When H(i) in rutile titania in P42/mnm (charge 0, spin 1/2, about C1 symmetry) is calculated with HSE06, the net spin on all the H atoms is 0.00 electrons, the net spin on all the O atoms is 0.05 electrons and the net spin on all the Ti atoms is 0.95 electrons.

As measured, MgB2 (P6/mmm) has a = 3.084, c = 3.525 Å (polycrystal, X-ray diffraction). When AlB2-type magnesium diboride in P6/mmm is calculated with r2SCAN, the lattice constant a is 3.068 Å and the lattice constant c is 3.511 Å.

When gaseous CoH2F (name: fluorodihydridocobalt) is calculated with PBE0-D3(BJ)//ωB97X-D3(BJ) (remark: not checked against measurements; a ground state's spin is unsure; a species has a lower, rearranged form; a structure keeps a stray imaginary mode), the adiabatic electron affinity is 3.30 eV.

We ran r²SCAN+rVV10 on the etch step *AlBr + *Br → AlBr2(g) (the Al is an adatom, and takes Br from the terrace) on NiAl(110) surface carrying 1.1 Br atoms per nm² on its terrace (0.92 nm² cell) and found that its Al-Br distance at the transition state (a bond that the reaction forms) is 2.90 Å, its Ni-Br distance at the transition state (a bond that the reaction breaks, shorter of two) is 2.68 Å, its Ni-Br distance at the transition state (a bond that the reaction breaks, longer of two) is 4.50 Å and its lower bound on the transition state's imaginary frequency is 55 cm-1.

When gaseous BCl2(dmae)⁺ (doublet, cation of: dichloro(2-dimethylaminoethoxy)borane) is calculated with ωB97X-D3(BJ), the highest Hirshfeld spin population on one Cl atom is 0.37 and the Hirshfeld spin population on the 2-dimethylaminoethoxo ligand is 0.61.

We ran r2SCAN on an O atom (bonded to 3 In; to 3 In and 1 Ga without the defect; 2.63 Å from the defect) at an O vacancy holding one H (charge -1; as H on metal; the missing O was bonded to 2 In and 2 Zn; nearest metals In at 2.2 Å, In at 2.2 Å, Zn at 2.5 Å, Zn at 2.9 Å and Zn at 3.0 Å) in amorphous In-Ga-Zn oxide (In:Ga:Zn = 2:1:2) (remark: such values missed their lab check; a learned potential made the glass; it may ionize in a larger cell; metals trap two of the electrons, and in HSE06 such forms are almost never as stable as charge +1; includes a lasting rearrangement of the glass; the sign means little, as η is near 1) and found that its quadrupole coupling C_Q of ¹⁷O is 3.18 MHz and its field-gradient asymmetry η is 0.99.

We ran r2SCAN on rock salt AlN with B on 8.33% of the cation sites and Lu on 8.33% of the cation sites (stress-free, one quasi-random Al40B4Lu4N48 cell) (remark: the same calculation in r2SCAN+rVV10 missed its lab check) and found that its energy relative to the wurtzite phase is 355.0 meV per formula unit.

When an O atom (bonded to 1 Ga and 2 Zn; 3.41 Å from the defect) at interstitial H (charge -1; as H on metal; nearest metals Zn at 1.7 Å, Ga at 1.7 Å, Zn at 3.1 Å, Ga at 3.2 Å and Zn at 3.2 Å) in amorphous gallium zinc oxide with an atomic Ga:Zn ratio of 5:1 is calculated with HSE06 on r²SCAN geometries (remark: such values missed their lab check; a learned potential made the glass; usually not the lowest form at this charge; includes a lasting rearrangement of the glass), the quadrupole coupling C_Q of ¹⁷O is 4.90 MHz.

When the gas-phase dissociative ionization e⁻ + AlMe3(PMe3) → AlMe2(PMe3) + CH3⁺ + 2 e⁻ is calculated with r²SCAN-D4//ωB97X-D3(BJ) (remark: not checked against measurements), the thermochemical threshold energy at 0 K is 13.39 eV.

When a substrate-free ZrO2 film 3 cation layers thick, cut parallel to the (-111) plane of the monoclinic P21/c crystal (bare) is calculated with r²SCAN+rVV10 (remark: not checked against measurements), the effective coordination number in cation layer 1 (counted from the surface, mean of both faces) is 5.8 and the effective coordination number in cation layer 2 (counted from the surface, mean of both faces) is 6.8.

When 2-atom Ti cluster on the clean buckled-dimer Si(100)-p(2×2) surface is calculated with r²SCAN+rVV10 (remark: this method missed its lab check; reactions weren't searched for, so a lower one may exist), the energy of a form that breaks surface bonds, relative to the lowest intact form is -0.78 eV.

When an O atom (in C2H3O2; bonded to C, and to 2 La of the surface; one of 2 alike) of reacted acetic acid (split into C2H3O2 (on La) and H (on O)) on bare hexagonal La2O3(0001) surface (coverage 0.83 per nm²) is calculated with r²SCAN ΔSCF on r²SCAN+rVV10 geometries (remark: its lab check passed, but had no case like this; the substrate's O line converged slowly; other products may be lower; a little less sure, as it converged slowly), the core-level O 1s binding-energy shift (relative to the substrate's own line) is 3.17 eV and the final-state (screening) part of the O 1s shift (relative to the substrate's own line) is 1.42 eV.

We ran r2SCAN on an O atom (neighbours Ga at 1.88 Å (which has 4 O), In at 2.10 Å (6 O), Zn at 2.22 Å (5 O), In at 2.36 Å (5 O); 2.82 Å from the defect) at an O vacancy (charge +2; the missing O was bonded to 1 In, 1 Ga and 2 Zn; nearest metals In at 2.3 Å, Zn at 2.4 Å, Zn at 2.5 Å, Ga at 2.8 Å and Zn at 3.4 Å) in a-InGaZnO4 at a low density of 5.24 g/cm³ (remark: not checked against measurements; a learned potential made the glass; without the cell's charged background, about 0.2 eV higher per unit of positive charge; with the core hole its sign may differ) and found that its initial-state O 1s binding-energy shift (relative to its element's mean in the defect-free film) is 0.47 eV and its initial-state O 1s binding-energy shift (relative to the same atom without the defect) is 0.64 eV.

When an In atom (bonded to 6 O; 3.98 Å from the defect) at an O vacancy holding two H (charge +2; as one H on metal and a hydroxyl; the missing O was bonded to 1 In and 3 Zn; nearest metals Zn at 2.0 Å, Zn at 2.0 Å, In at 2.1 Å, Zn at 2.4 Å and Zn at 3.6 Å) in amorphous indium gallium zinc oxide with an atomic ratio of In:Ga:Zn = 1:1:2 is calculated with HSE06 on r²SCAN geometries (remark: such values missed their lab check, which had only other elements; a learned potential made the glass), the quadrupole coupling C_Q of ¹¹⁵In is -117 MHz.

We ran scalar-relativistic r²SCAN on the hydrogen–tungsten neutral-atom pair in isolation (lowest electronic state found, relative to the separate atoms) (remark: not checked against measurements; lacks spin-orbit coupling, which matters here) and found that its interaction energy (0.45 Å apart) is 176.5 eV, its interaction energy (0.5 Å apart) is 130.0 eV, its interaction energy (0.6 Å apart) is 72.94 eV, its interaction energy (0.7 Å apart) is 42.31 eV, its interaction energy (0.8 Å apart) is 24.86 eV and its interaction energy (0.9 Å apart) is 14.37 eV.

We ran CCSD(T)//ωB97X-D3(BJ) on gaseous ReI (name: rhenium monoiodide) (remark: not checked against measurements; probably a little low, as the bonds to iodine come out too short) and found that its anion vertical detachment energy is 1.97 eV.

When the reaction H2O* + F* → HF* + OH* on W(110) is calculated with harmonic transition-state theory on RPBE//rev-vdW-DF2 (remark: a lower minimum lies just before the saddle), the log10 of the forward rate constant in s⁻¹ (200 °C, per site at unit coverages) is 7.4, the log10 of the forward rate constant in s⁻¹ (300 °C, per site at unit coverages) is 8.3 and the log10 of the forward rate constant in s⁻¹ (400 °C, per site at unit coverages) is 8.9.

When the dissociative (e,2e) reaction of gas-phase SiFCl2I leading to neutral SiCl2I and the F⁺ ion is calculated with ωB97M-V//ωB97X-D3(BJ) (remark: not checked against measurements), the thermochemical threshold energy at 0 K is 23.90 eV.

When a C atom (bonded to H, 2 C and Hf; one of 5 alike) of intact adsorbed HfCp(NMe2)3 on CoSi2(111) (bare, Si-Co-Si termination) (coverage 0.91 per nm²) is calculated with RPBE ΔSCF on r²SCAN+rVV10 geometries (remark: its lab check passed, but had no case like this; the hole is probably overscreened in this small cell; a charge-transfer final state, so the main line may lie higher), the core-level C 1s binding energy (from the Fermi level, calibrated to one measured line) is 285.14 eV.

We ran rev-vdW-DF2 on Al(N(CH3)2)(C2H5) adsorbed on Al/Sc-terminated Al3Sc(111) and found that its shortest bond from adsorbate Al to surface Al is 2.66 Å, its shortest bond from adsorbate Al to surface Sc is 2.87 Å, its shortest bond from adsorbate N to surface Sc is 2.31 Å, its Al-C bond length within the adsorbate is 1.98 Å, its C-C bond length within the adsorbate is 1.53 Å and its Al-N bond length within the adsorbate is 1.93 Å.

When Al0.75Sc0.25N, layered hexagonal, buckling suppressed by constraint, Y dopant on 16.7% of cation sites (clamped to the wurtzite phase's (0001) plane at -2% biaxial strain, one quasi-random Al28Sc12Y8N48 cell) is calculated with HSE06 on r²SCAN+rVV10 geometries (remark: this method missed its lab check), the calculated band gap (counting any defect levels) is 2.37 eV.

When the gas-phase reaction TiCp2Me2 + NH3 → TiCpMe2(NH2) + CpH is calculated with CCSD(T)//PBE0-D3(BJ) (remark: not checked against measurements), the reaction enthalpy at 298 K is 79.8 kJ/mol.

We ran r²SCAN + Boltzmann transport with a constant relaxation time on Y3InC in Pm-3m (r2SCAN structure) (remark: this method missed its lab check on Hall coefficients for a constant mean free path; its Fermi surface is small, so slight doping could change this greatly) and found that its ordinary weak-field Hall coefficient at 295 K (negative if electron-like) is -271 ×10⁻¹⁰ m³/C.

We ran LAK on r²SCAN geometries on an O atom (bonded to 2 In and 2 Zn; 3.98 Å from the defect) at an O vacancy (charge +2; the missing O was bonded to 2 In, 1 Ga and 1 Zn; nearest metals Zn at 2.0 Å, In at 2.2 Å, Ga at 2.3 Å, In at 2.6 Å and Zn at 3.1 Å) in amorphous indium gallium zinc oxide with an atomic ratio of In:Ga:Zn = 4:2:3 (remark: such values missed their lab check; a learned potential made the glass) and found that its quadrupole coupling C_Q of ¹⁷O is -2.45 MHz.